Calculated properties

Task: estimate the harmonic transition-state theory on RPBE//rev-vdW-DF2 result for Mo(acac)3* + O* → Mo(CH$_{3}$C(O)CC(CH$_{3}$)O)(acac)2* + OH* on Mo(110) (acac: acetylacetonate) (remark: the barrier may be too low, as DFT didn't follow the whole path).
Answer: log10 of the forward reaction rate per site in s⁻¹ at unit coverages and 200 °C -5.5, log10 of the forward reaction rate per site in s⁻¹ at unit coverages and 300 °C -2.4, log10 of the forward reaction rate per site in s⁻¹ at unit coverages and 400 °C -0.1 and log₁₀(k_−1/s⁻¹), reverse step, per site with θ = 1 for each reacting adsorbate, T = 300 °C 7.2

Task: estimate the r2SCAN+rVV10//rev-vdW-DF2 result for the reaction CH3NCCH2* → CH3N* + CH2C* on Al/Sc-terminated Al3Sc(111) (remark: the same calculation in rev-vdW-DF2 missed its lab check).
Answer: forward activation barrier from the adsorbed reactant 1.08 eV and transition-state energy relative to the gas-phase reactant -1.65 eV

Task: estimate the r2SCAN meta-GGA result for Ti_Si at the 30° Shockley partial in Si [Fd-3m] (Burgers vector 1/6⟨112⟩, line along ⟨110⟩, glide plane (111), core structure: glide set, with its core atoms paired along the line, one defect per 15.4 Å of line).
Answer: distance between Ti and its closest neighboring atom at the core, charge 0 2.45 Å, Löwdin atomic charge of Ti at the dislocation core (defect charge state 0) 0.70 e, core-centre distance of the minimum-energy site, charge 0 1.3 Å and excess Voronoi volume of its most stable site in the clean dislocation core, for charge state 0 1.1 %

Q: What does ωB97M-V without VV10//ωB97X-D3(BJ) give for gaseous InH2(OSiMe3) (name: dihydrido(trimethylsiloxo)indium)?
A: The μ is 1.60 D.

Task: estimate the r2SCAN meta-GGA result for a Ga atom (neighbours O at 1.87, 1.91, 1.93 and 2.31 Å; H at 1.56 Å; nearest metal Ga at 2.97 Å; 1.56 Å from the defect) at interstitial H (charge -1; as H on metal; nearest metals Ga at 1.6 Å, In at 2.5 Å, In at 2.7 Å, Ga at 3.2 Å and Ga at 3.3 Å) in a-InGaZnO (In:Ga:Zn = 3:2:1) (remark: such values missed their lab check; a learned potential made the glass; usually not the lowest form at this charge; includes a lasting rearrangement of the glass).
Answer: ⁷¹Ga quadrupolar coupling constant C_Q -20.7 MHz and electric field gradient asymmetry parameter 0.83

Task: estimate the RPBE ΔSCF on r2SCAN+rVV10 geometries result for a surface Ru atom (bonded to 9 Ru, and to Cl of the adsorbate; 1.2 Å below the adsorbate-free surface's top heavy atom; one of 3 alike) beside reacted GeCl4 (split into Cl2Ge (on O and Ru) and 2 × Cl (on Ru)) on Ru(0001)-(2×2) with 0.25 ML of O in hcp sites (θ = 0.99 nm⁻²) (remark: its lab check passed, but had no case like this; other products may be lower).
Answer: Ru 3d5/2 core-level binding energy relative to E$_{F}$ (calibrated against one experimental peak) 279.70 eV and ruthenium 3d5/2 core-electron binding energy shift (ΔCEBE) from the same level in the substrate -0.29 eV

Task: estimate the harmonic transition-state theory on rev-vdW-DF2 result for the reaction NO* → N* + O* on Si-terminated ZrSi2(021) (axes c < a < b) (remark: this method missed its lab check on barriers; no saddle was found on the path).
Answer: log₁₀(k_−1/s⁻¹), reverse step, per site with θ = 1 for each reacting adsorbate, T = 300 °C -16.7

Q: What does scalar-relativistic r2SCAN give for an isolated pair of neutral Ag and Ba atoms (lowest electronic state found, relative to the separate atoms) (remark: not checked against measurements)?
A: The interaction energy at a separation of 0.35 Å is 9487.4 eV, the interaction energy at a separation of 0.4 Å is 6612.8 eV, the interaction energy at a separation of 0.45 Å is 4776.5 eV, the interaction energy at a separation of 0.5 Å is 3524.9 eV, the interaction energy at a separation of 0.6 Å is 1973.9 eV and the interaction energy at a separation of 0.7 Å is 1151.2 eV.

Q: What does GGA-PBEsol give for aluminum at the coincidence-lattice interface of iridium (111) with the (0001) face of β-phase Si$_{3}$N$_{4}$ (area per solute 1.60 nm², supercell with 25:3 surface cells, rotation angle 30°, in-plane strains in Si$_{3}$N$_{4}$ of 3.2% and 3.2%) (remark: the same calculation in r2SCAN missed its lab check; an idealized interface, with no sites tried inside the Si3N4; includes a transfer of charge that parted faces wouldn't have)?
A: The solute-induced change in the work of separation per solute atom in the Rice-Wang model, solute on the Si$_{3}$N$_{4}$ side after fracture (negative = embrittling) is 2.22 eV.

Q: What does GGA-PBEsol give for polar orthorhombic (Pca21) Hf0.5Zr0.5O2 with La on 3.12% of the cation sites and Ta on 3.12% of the cation sites (stress-free, one quasi-random Hf15Zr15LaTaO64 cell) (remark: not checked against measurements)?
A: The average high-frequency dielectric constant ε$_{∞}$ is 5.35.

Q: What does r2SCAN+rVV10 give for Ta6/Cu(100) (minimum-energy piled-up or vertical arrangement)?
A: The r$_{min}$(Ta-Ta) within the cluster is 2.60 Å, the shortest adsorbate–Cu(surface) distance is 2.48 Å, the Bader net charge on the supported cluster (positive = electron-deficient) is 2.06 e, the total Hirshfeld spin moment of the cluster is 0.0 μ_B and the adhesion energy of the cluster to the support, without cluster relaxation energy (positive = attractive) is 15.76 eV.

Task: estimate the HSE06-D3(BJ)//r2SCAN+rVV10 result for the reaction SiH3CH3(g) + H* → SiH2CH3* + H2(g) (exchange with a surface group; the two bonds swap partners) at a surface Ge atom next to Si on H-passivated Si(001)-2×1 (cell area 2.36 nm²) (remark: its k-points omit Γ, so the gap may be too wide).
Answer: post-reaction slab LUMO (vs. vacuum, any volatile product removed) -3.11 eV

Task: estimate the HSE06 hybrid DFT result for Cu on Sr's site in cubic SrTiO3 [Pm-3m].
Answer: d$_{min}$(Cu–O), q = +1 1.82 Å, Δr(Cu) from the lattice site, q = +1 1.49 Å, d$_{min}$(Cu–O), q = 0 1.95 Å, Δr(Cu) from the lattice site, q = 0 1.34 Å, d$_{min}$(Cu–O), q = -1 2.12 Å and Δr(Cu) from the lattice site, q = -1 0.79 Å

Q: What does RPBE on rescaled r2SCAN geometries give for F migration by the interstitial mechanism in TiAlN2 [I41/amd] (at rest F takes a site of N and pushes that atom out) (remark: not checked against measurements; reaching this path from the most stable site may cost more)?
A: The migration barrier for 3D diffusion without ZPE correction is 1.11 eV and the migration energy E$_{m}$ for three-dimensional diffusion including r2SCAN ZPE is 1.13 eV.

Q: What does LAK on r2SCAN geometries give for an O atom (bonded to 1 In, 1 Ga and 1 Zn; 3.80 Å from the defect) at interstitial H (charge -1; as a hydroxyl; nearest metals Ga at 2.4 Å, In at 2.6 Å, In at 2.6 Å, In at 2.6 Å and In at 2.9 Å) in amorphous In-Ga-Zn oxide (In:Ga:Zn = 2:2:1) (remark: such values missed their lab check; a learned potential made the glass; it may ionize in a larger cell; metals trap two of the electrons, and in HSE06 such forms are almost never as stable as charge +1)?
A: The C_Q (e²qQ/h) of ¹⁷O is 5.45 MHz.

Q: What does transition-state theory on r2SCAN+rVV10 give for the reaction Mo(cht)(CO)3 → Mo(cht)(CO)2* + CO* (Mo(cht)(CO)3 = tricarbonyl(cycloheptatriene)molybdenum) at a full inhibitor layer of 3-hexyne (bound by hexyne → C6H9* + ½ H2; 3.4 per nm²) on bare W(110) (1.48 nm² cell, gas at 10 Pa) (remark: not checked against measurements; a product has no bond to the surface, and might desorb; an unconfirmed saddle; with estimated vibrations)?
A: The log10(k_−1/s⁻¹) for the reverse step at 250 °C is 11.8.

Q: What does rev-vdW-DF2 on r2SCAN+rVV10 geometries give for isolated Sn atom on a suspended pristine 1T-PtS$_{2}$ monolayer (remark: not checked against measurements)?
A: The permeation barrier across the sheet, referenced to the lowest-energy site is 2.86 eV.

Task: estimate the transition-state theory on optB88-vdW//r2SCAN+rVV10 result for the reaction N-H* + MoCl5 → N-MoCl4* + HCl on AlN(0001) with a mixed 3:1 NH$_{2}$:NH$_{3}$ termination, one group on every top Al atom (at a gas pressure of 10 Pa, in a 1.00 nm² simulation cell) (remark: r2SCAN+rVV10 missed its lab check on sticking probabilities; a lower path may exist; a proton moves first, over the path's highest saddle; other bonds change too; the polar slab has an unscreened field).
Answer: log10(k_−1/s⁻¹) for the reverse step at 250 °C -2.8 and decadic logarithm of the reaction probability per incident molecule at 250 °C -2.9

Q: What does r2SCAN+rVV10 give for AlN, layered hexagonal, buckling suppressed by constraint, cation-site dopants Ca (16.7%) and Hf (16.7%) (relaxed lattice parameters and positions (zero stress), one Al$_{32}$Ca$_{8}$Hf$_{8}$N$_{48}$ SQS, no configurational averaging)?
A: The mean atomic charge of Al from Bader analysis is 2.50 e, the mean atomic charge of Ca from Bader analysis is 1.40 e, the mean atomic charge of Hf from Bader analysis is 2.34 e and the mean atomic charge of N from Bader analysis is -2.29 e.

Q: What does HSE06 hybrid DFT give for a Ta interstitial in 2H-Se$_{2}$W (using elemental reference phases for the atomic chemical potentials) (remark: a lower state may be missing; a hybrid suits this metal reservoir poorly; not checked against measurements)?
A: The formation energy ΔE$_{f}$ with the Fermi level at the center of the bandgap is 4.92 eV, the lowest-formation-energy charge state at midgap is 2 e, the formation energy (charge +2, Fermi level at VBM) is 3.40 eV, the formation energy (charge 0, Fermi level at VBM) is 5.62 eV and the formation energy (charge -2, Fermi level at VBM) is 8.38 eV.

Task: estimate the rev-vdW-DF2 result for an ordered monolayer of the thiol C6H6S (R-SH → RS* + H*, R = phenyl, H* on a surface anion) on bare monoclinic HfO2(-111) (remark: not checked against measurements; a small difference, which magnifies errors; at one density or more, protons moved, so the layer isn't quite the equation's product).
Answer: differential reaction energy per molecule from 2.29 to 4.58 molecules/nm² (negative = favorable) -0.6 eV

Q: What does r2SCAN meta-GGA give for a Ga atom (bonded to 4 O at 1.82 to 1.91 Å) in amorphous In-Ga-Zn oxide (In:Ga:Zn = 1:3:6) (defect-free, quenched sample 3) (remark: such values missed their lab check; a learned potential made the glass)?
A: The ⁷¹Ga quadrupolar coupling constant C_Q is 14.3 MHz and the electric field gradient asymmetry parameter is 0.21.

Q: What does LAK on r2SCAN geometries give for β-Ga2O3 (C2/m) with S on 2.78% of the O sites (1.6×10²¹ cm⁻³) (periodic array of neutral dopants, site beside 3 Ga (1 of them tetrahedral), at the undoped r2SCAN lattice, no spin-orbit coupling) (remark: not checked against measurements; the valence band edge is ill-defined)?
A: The doping-induced shift of the lowest sublevel of the split valence band edge is -0.160 eV, the spectral weight w of the lowest-lying state split from the VB edge is 52 %, the dopant-induced energy shift of the second-lowest-lying state split from the valence-band edge is 0.122 eV, the spectral weight of the second-lowest sublevel of the split valence band edge is 9 %, the shift on doping of the third-lowest level into which the valence band edge splits is 0.427 eV and the spectral weight of the third-lowest level into which the valence band edge splits is 29 %.

Q: What does r2SCAN + Boltzmann transport with a constant relaxation time give for 6R-CaGe$_{2}$ [R-3m] (cell and coordinates from the r²SCAN meta-GGA) (remark: this method missed its lab check on Hall coefficients for a constant mean free path; the mean Hall coefficient's sign depends on the scattering that is assumed)?
A: The ordinary R$_{H}$ at 295 K (H ∥ a, low-field limit, negative if electron-like) is 60.9 ×10⁻¹⁰ m³/C, the ordinary weak-field Hall coefficient at 295 K with the field along the c axis (negative for electron-like carriers) is 16.3 ×10⁻¹⁰ m³/C and the orientationally averaged weak-field ordinary Hall coefficient at 295 K is 46.0 ×10⁻¹⁰ m³/C.

Task: estimate the scalar-relativistic PBE0 result for a single gas-phase pair of neutral N and Sb atoms (lowest-energy state found, with respect to the isolated atoms) (remark: not checked against measurements).
Answer: interaction energy at a separation of 1 Å 62.97 eV, interaction energy at a separation of 1.1 Å 38.17 eV, interaction energy at a separation of 1.2 Å 21.54 eV, interaction energy at a separation of 1.3 Å 10.82 eV, interaction energy at a separation of 1.4 Å 4.166 eV and interaction energy at a separation of 1.5 Å 0.230 eV

Task: estimate the PBEsol on r2SCAN+rVV10 geometries result for Al-substituted SrHfO$_{3}$ perovskite (2 Al replacing Hf, 1 O vacancy, 8-f.u. cell) (lowest arrangement found, stress-free, space group Amm2, pseudocubic axes a ≤ b ≤ c) (remark: not checked against measurements).
Answer: average Born effective charge of Sr along the a axis 2.51 e, mean Born effective charge Z*$_{bb}$ of Sr 2.51 e, Born effective charge along c averaged over all Sr ions 2.54 e, average Born effective charge of Hf along the a axis 5.45 e, mean Born effective charge Z*$_{bb}$ of Hf 5.45 e and Born effective charge along c averaged over all Hf ions 5.71 e

Q: What does ωB97M-V//r2SCAN+rVV10 give for the ligand transfer F* + Al(CH3)3 → CH3* + AlF(CH3)2, which hands CH3 to a top Ga atom (originally bonded to 3 F and 2 O; already with 1 CH3 in place of as many F) on fluorine-passivated β-Ga$_{2}$O$_{3}$(010) with 11.6 fluorine atoms per nm² (1.37 nm² supercell) (remark: not checked against measurements; a ligand has nearly transferred in the adsorbed state; the surface is metastable, as it has a lower form)?
A: The initial-state adsorption energy E$_{ads}$ (negative values indicate binding) is -2.09 eV.

Q: What does scalar-relativistic LDA give for a single gas-phase pair of neutral He and Ta atoms (head-on impact, CM-frame energies, lowest electronic state obtained) (remark: not checked against measurements; lacks spin-orbit coupling, which matters here)?
A: The minimum internuclear distance at a collision energy of 1 eV is 1.567 Å, the minimum internuclear distance at a collision energy of 3 eV is 1.373 Å, the minimum internuclear distance at a collision energy of 10 eV is 1.143 Å, the minimum internuclear distance at a collision energy of 30 eV is 0.912 Å and the minimum internuclear distance at a collision energy of 100 eV is 0.662 Å.

Task: estimate the RPBE result for Hf replacing Co in FeSi-type CoSi (remark: not checked against measurements).
Answer: Ω$_{rel}$ 17.0 Å3, formation energy sensitivity to equibiaxial tensile strain in the (001) plane, ∂E$_{form}$/∂ε -266 meV/% and strain derivative of the defect formation energy under uniaxial tension along [100] -95 meV/%

Q: What does GGA-PBEsol give for beta-WB [Cmcm] (r2SCAN structure, axes c < a < b)?
A: The specific Sharvin conductance, (111) plane is 1.07 ×10¹⁵ S/m².

Q: What does r2SCAN+rVV10//rev-vdW-DF2 give for the reaction PO* → O* + P* on Al-terminated θ-CuAl2(001) (remark: the same calculation in rev-vdW-DF2 missed its lab check; the surface itself rearranges)?
A: The forward activation barrier from the adsorbed reactant is 0.62 eV.

Task: estimate the B2GP-PLYP-D3(BJ)//ωB97X-D3(BJ) result for the gas-phase ion-pair formation e⁻ + PtMe2(cod) → PtMe2⁻ + cod⁺ + e⁻ (cod: 1,5-cyclooctadiene) (remark: not checked against measurements).
Answer: thermodynamic threshold (T = 0 K) 10.43 eV